Formula & Case & Theory & Remark & Enthalpy at 298 K relative to the separated reactants [kJ/mol] \\
\hline
prereaction complex for the ligand exchange Sc(C2H5)Cl2(g) + Zn(C2H5)2(g) → Sc(C2H5)2Cl(g) + Zn(C2H5)Cl(g) & spin multiplicity 1 & PW6B95-D3(BJ)//ωB97X-D3(BJ) & not checked against measurements & -126.4 \\
product complex of the gas-phase silylation MoCp2Cl2 + SiH4 → Mo(SiH3)CpCl2 + CpH & spin multiplicity 1 & PBE0-D3(BJ)//ωB97X-D3(BJ) & not checked against measurements & 28.3 \\
Al(CH3)3·CH3C(O)OH adduct preceding gas-phase protolysis to Al(CH3C(O)O)(CH3)2 and CH4 & spin multiplicity 1 & PBE0-D3(BJ)//ωB97X-D3(BJ) & not checked against measurements & -91.6 \\
the product complex of the gas-phase protolysis InHCl2 + H2 → InH2Cl + HCl & singlet & PBE0-D3(BJ)//ωB97X-D3(BJ) & not checked against measurements & 63.4 \\
intermediate of the gas-phase ligand exchange Ta(N(CH3)2)5 + BH3 → TaH(N(CH3)2)4 + BH2N(CH3)2 & in the singlet state, with the new bonds and those yet to be cleaved & PW6B95-D3(BJ)//ωB97X-D3(BJ) & not checked against measurements & -174.1 \\
NiClI···HI precursor complex on the gas-phase protolysis pathway to NiI2 + HCl & triplet multiplicity & PBE0-D3(BJ)//ωB97X-D3(BJ) & not checked against measurements & -44.5 \\
the reactant complex of the gas-phase ligand exchange Cu(P(CH3)3)Cp + AlCl3 → Cu(P(CH3)3)Cl + AlCpCl2 & singlet & ωB97M-V//ωB97X-D3(BJ) & not checked against measurements & -109.3 \\
reactant complex of the gas-phase abstraction Ru(CH2CHCHCH2)(PhEt) + Br → Ru(cyclo[C(CHCH3)CHCHCHCHCH])(CH2CHCHCH2) + HBr & doublet; PhEt: ethylbenzene & ωB97M-V//ωB97X-D3(BJ) & not checked against measurements & -115.5 \\
reactant complex of the gas-phase addition Nb((CH3)3CN)(N(CH3)2)3 + CH3OH → Nb((CH3)3CNH)(N(CH3)2)3(CH3O) & spin multiplicity 1 & PBE0-D3(BJ)//ωB97X-D3(BJ) & not checked against measurements & -28.9 \\
reactant complex of the gas-phase ligand exchange PtH(CH3)2Cp + BH3 → PtH2(CH3)Cp + BH2CH3 & spin multiplicity 1 & ωB97M-V//ωB97X-D3(BJ) & not checked against measurements & -37.5 \\
product complex formed when Hf(N(CH3)2)4 is protonolyzed by CH3OH in the gas phase to Hf(N(CH3)2)3(CH3O) and HN(CH3)2 & spin multiplicity 1 & r2SCAN-D4//ωB97X-D3(BJ) & not checked against measurements & -135.9 \\
the reactant complex of the gas-phase abstraction W(CH3)6 + Cl → W(CH2)(CH3)5 + HCl & doublet & PW6B95-D3(BJ)//ωB97X-D3(BJ) & not checked against measurements & -48.6 \\
pre-reaction complex for the gas-phase abstraction reaction Si(OCH3)4 + Cl → Si(OCH2)(OCH3)3 + HCl & doublet spin state & r2SCAN-D4//ωB97X-D3(BJ) & not checked against measurements & -42.9 \\
the reactant complex of the gas-phase oxidative addition Rh(hfac)(CO)2 + N2H4 → Rh(hfac)(NH2)2(CO)2 & singlet; hfac: hexafluoroacetylacetonate & r2SCAN-D4//ωB97X-D3(BJ) & not checked against measurements & -33.8 \\
product complex for the gas-phase ligand-exchange reaction TiBr4 + Ga(CH3)3 → Ti(CH3)Br3 + Ga(CH3)2Br & spin multiplicity 1 & r2SCAN-D4//ωB97X-D3(BJ) & not checked against measurements & -35.9 \\
product complex for the gas-phase ligand-exchange reaction ReF6 + AlCl3 → ReClF5 + AlCl2F & doublet spin state & PW6B95-D3(BJ)//ωB97X-D3(BJ) & not checked against measurements; strong spin-orbit coupling is left out & -81.4 \\
product complex for the gas-phase ligand-exchange reaction Al(CH3)2Cl + SiH2I2 → Al(CH3)ClI + SiH2ICH3 & spin multiplicity 1 & r2SCAN-D4//ωB97X-D3(BJ) & not checked against measurements & -114.9 \\
reactant complex of the gas-phase protolysis MoH2Cp2 + HBr → MoHCp2Br + H2 & spin multiplicity 1 & PW6B95-D3(BJ)//ωB97X-D3(BJ) & not checked against measurements & -34.0 \\
Sc(CH3O)Br2···CH3OH precursor complex on the gas-phase protolysis pathway to Sc(CH3O)2Br + HBr & spin multiplicity 1 & r2SCAN-D4//ωB97X-D3(BJ) & not checked against measurements & -122.7 \\
exit-channel complex of the protolysis Nb(CH3O)5(g) + HCOOH(g) → Nb(CH3O)4(HCOO)(g) + CH3OH(g) & spin multiplicity 1 & ωB97M-V//ωB97X-D3(BJ) & not checked against measurements & -109.3 \\
product complex for the gas-phase ligand-exchange reaction Rh(CH2CHCH2)(CO)2 + SiCl(CH3)3 → RhCl(CO)2 + Si(CH2CHCH2)(CH3)3 & spin multiplicity 1 & ωB97M-V//ωB97X-D3(BJ) & not checked against measurements & 12.1 \\
the product complex of the gas-phase protolysis InF2I + HI → InFI2 + HF & singlet & ωB97M-V//ωB97X-D3(BJ) & not checked against measurements & -137.7 \\
reactant complex of the gas-phase reaction Ru(C2H5)Cp(CO)2 + Si(CH3)(OSiH3)3 → Ru(CH3)Cp(CO)2 + Si(OSiH3)3(CH2CH3) & singlet; second reactant: a molecular model of a methyl; surface modeled: a low-k organosilicate & r2SCAN-D4//ωB97X-D3(BJ) & not checked against measurements & -22.9 \\
product complex for the gas-phase ligand-exchange reaction MoF5 + TiCl4 → MoClF4 + TiCl3F & doublet spin state & PBE0-D3(BJ)//ωB97X-D3(BJ) & not checked against measurements & -52.8 \\